We ran scalar-relativistic Hartree-Fock on an isolated pair of neutral Fe and Cs atoms (lowest electronic state found, head-on collision, by centre-of-mass energy) (remark: not checked against measurements) and found that its classical turning point at 3000 eV is 0.449 angstrom.